Simulation summary

Task: estimate the r2SCAN meta-GGA result for BiSbS (P3m1).
Answer: calculated electronic band gap 0.00 eV

Task: estimate the r²SCAN+rVV10 result for Hg2In2Se3 (R-3m).
Answer: formation energy -0.45 eV/atom